DFT results

Compound; Space group; Theory; Mean atomic volume [Å^3/atom]
TaW8Zr; P-1; DFT-PBEsol; 16.2